Simulation summary

TASK run on Ruddlesden–Popper Ti3Sr4O10, Y substitutional on Sr (Y_Sr) (9-fold site), x_Y = 25% (remark: doubtful) finished: net spin magnetisation per cell = 0.360 μ_B, highest spin moment of any atom = 0.178 μ_B
r2SCAN run on Sr3BSbO3 in P63/mmc, #194, Sn substitutional on Sb (Sn_Sb), sublattice concentration 1/6 finished: net spin magnetisation per cell = 1 μ_B, highest spin moment of any atom = 0.452 μ_B
r2SCAN+D3(BJ)-ATM run on orthorhombic copper germanate in Pmma, #51, Sb substitutional on Cu (Sb_Cu), sublattice concentration 1/8 (remark: not the ground state) finished: net spin magnetisation per cell = 6 μ_B, highest spin moment of any atom = 0.724 μ_B
r2SCAN run on UBaSi2O8 in Cmcm, #63, neutral H in an interstitial position (H_i), 24-atom supercell finished: net spin magnetisation per cell = 1 μ_B
r2SCAN run on wadsleyite (magnesium orthosilicate) in Imma, #74, Cd substitutional on Si (Cd_Si), sublattice concentration 1/8 finished: net spin magnetisation per cell = 2 μ_B, highest spin moment of any atom = 0.453 μ_B
PBEsol run on stannite Cu2CdSnSe4 in I-42m, Nb substituting for Cu, 1 in 8 (remark: doubtful: the moment doesn't fit the electron count, so bands are partly filled on this k-mesh) finished: net spin magnetisation per cell = 1.105 μ_B, highest spin moment of any atom = 0.540 μ_B
HSE06 run on Pt2SnTiS8 in P3m1, #156, neutral Sn interstitial (Sn_i), 36-atom supercell (remark: doubtful: the k-mesh, or the interpolation on it, may be too coarse) finished: net spin magnetisation per cell = 0.500 μ_B
BLYP run on clinopyroxene MnNaGe2O6, N substitutional on O (N_O) (4-fold site), x_N = 8.33% finished: net spin magnetisation per cell = 7 μ_B, highest spin moment of any atom = 3.569 μ_B
r2SCAN+D3(BJ)-ATM run on LiNbO2 in P63/mmc, Pt substituting for Nb, 1 in 8 finished: net spin magnetisation per cell = 1 μ_B, highest spin moment of any atom = 0.107 μ_B
PBEsol run on TiS3 (titanium trisulfide) in P21/m, #11, La substitutional on Ti (La_Ti), sublattice concentration 1/8 finished: net spin magnetisation per cell = 0.964 μ_B, highest spin moment of any atom = 0.104 μ_B
r2SCAN run on NbLiTe2 in P63/mmc, #194, Ti substitutional on Nb (Ti_Nb), sublattice concentration 1/8 (remark: doubtful) finished: net spin magnetisation per cell = 0.224 μ_B, highest spin moment of any atom = 0.130 μ_B
MS1 run on ordered MoS1.25Se0.75 in P3m1, #156, Sb substitutional on S (Sb_S) (site 1 of 5), x_Sb = 6.67% (remark: doubtful) finished: net spin magnetisation per cell = 0.430 μ_B, highest spin moment of any atom = 0.071 μ_B
optB86b-vdW run on Ca2SnO4 in Pbam, V substituting for Ca, 1 in 8 finished: net spin magnetisation per cell = 2.937 μ_B, highest spin moment of any atom = 2.481 μ_B
PBEsol run on orthorhombic perovskite calcium titanate, Ce substitutional on Ca (Ce_Ca), sublattice concentration 1/8 (remark: doubtful) finished: net spin magnetisation per cell = 0.483 μ_B, highest spin moment of any atom = 0.601 μ_B
PBEsol run on ZrS2 in C2/m, neutral S vacancy (site 2 of 3), 36-atom cell (remark: doubtful: it relaxed to a cell whose proportions differ from the given one's by over 8%) finished: net spin magnetisation per cell = 0.515 μ_B, highest spin moment of any atom = 0.062 μ_B
r2SCAN+rVV10 run on Na2Te3Mo3O16 in C2, #5, neutral Li in an interstitial position (Li_i), 24-atom supercell finished: net spin magnetisation per cell = 1 μ_B
r2SCAN+D3(BJ) run on AgCs2Cl3 in Pnma, #62, neutral Cl vacancy (V_Cl) (site 1 of 3), 48-atom supercell finished: net spin magnetisation per cell = 1 μ_B, highest spin moment of any atom = 0.230 μ_B
AM05 run on CsFeMo2O8 in P-3, neutral Fe-on-Mo antisite, 36-atom cell (remark: not the ground state) finished: net spin magnetisation per cell = 16.98 μ_B, highest spin moment of any atom = 3.906 μ_B
r2SCAN run on Ba3FeO4 in R-3c, neutral Ar interstitial, 32-atom cell finished: net spin magnetisation per cell = 16 μ_B, highest spin moment of any atom = 3.229 μ_B
HSE06 run on Na2CoSe2 in Ibam, neutral Se-on-Co antisite, 30-atom cell (remark: not the ground state) finished: net spin magnetisation per cell = 15 μ_B, highest spin moment of any atom = 2.484 μ_B
optPBE-vdW run on Al15Ga6Si2P19 in P1, #1, distant pair (remark: doubtful) finished: net spin magnetisation per cell = 0.500 μ_B, highest spin moment of any atom = 0.044 μ_B
r2SCAN+D3(BJ) run on ZrSn2O6 in P-31m, neutral Sn vacancy, 27-atom cell finished: net spin magnetisation per cell = 4 μ_B, highest spin moment of any atom = 0.487 μ_B
LDA run on SnGe5Si8 in Cm, #8, neutral Si vacancy (V_Si) (site 4 of 8), 42-atom supercell finished: net spin magnetisation per cell = 0.008 μ_B, highest spin moment of any atom = 0.001 μ_B
r2SCAN+D3(BJ)-ATM run on ordered Hg0.375Zn0.625S0.875Se0.125 in P3m1, #156, neutral Zn vacancy (V_Zn) (site 5 of 5), 48-atom supercell (remark: doubtful: the moment doesn't fit the electron count, so bands are partly filled on this k-mesh) finished: net spin magnetisation per cell = 0.732 μ_B, highest spin moment of any atom = 0.124 μ_B
N12 run on alpha-V2O5 in Pmmn, Sc substituting for V, 1 in 8 (remark: doubtful: the run may have ended in a false, metastable or unconverged electronic or spin state) finished: net spin magnetisation per cell = 0.000 μ_B, highest spin moment of any atom = 0.002 μ_B
PBEsol+D3 run on Cd3ZnTe4 in Pm, neutral Cd vacancy (site 1 of 3), 32-atom cell (remark: doubtful: the moment doesn't fit the electron count, so bands are partly filled on this k-mesh) finished: net spin magnetisation per cell = 0.794 μ_B, highest spin moment of any atom = 0.190 μ_B
PBEsol run on h-lithium manganese borate, neutral O vacancy (V_O) (site 3 of 3), 36-atom supercell (remark: not the ground state) finished: net spin magnetisation per cell = 30 μ_B, highest spin moment of any atom = 4.218 μ_B
PBEsol run on SnCdNa2S4 in I-4, #82, Sr substitutional on Na (Sr_Na) (site 2 of 2), sublattice concentration 1/8 (remark: doubtful) finished: net spin magnetisation per cell = 0.430 μ_B, highest spin moment of any atom = 0.034 μ_B
optPBE-vdW run on WMnN2 in P63/mmc, #194, Cr substitutional on W (Cr_W), sublattice concentration 1/8 (remark: doubtful) finished: net spin magnetisation per cell = 19.25 μ_B
r2SCAN+D3(BJ) run on ordered Mg0.5Zn0.5O in P-421m, #113, neutral Mg vacancy (V_Mg) (site 2 of 2), 32-atom supercell finished: net spin magnetisation per cell = 2 μ_B, highest spin moment of any atom = 0.440 μ_B
LDA run on MnTl2SiSe4 in I-42m, #121, neutral antisite Tl on the Si sublattice (Tl_Si), 32-atom supercell (remark: not the ground state) finished: net spin magnetisation per cell = 19 μ_B, highest spin moment of any atom = 4.535 μ_B
r2SCAN+D3(BJ) run on ordered ZrBr2.5Cl0.5 in Amm2, #38, Ti substitutional on Zr (Ti_Zr), sublattice concentration 1/8 finished: net spin magnetisation per cell = 1.947 μ_B, highest spin moment of any atom = 1.295 μ_B